DFT results

Within rigid-ion Morse (force field), SrAl2ZrO6 (#155) is found to have an average volume per atom of 10 Å^3/atom. TiTaC2 (#166) was studied in SevenNet-0 (machine-learned potential), where its average volume per atom equals 11 Å^3/atom.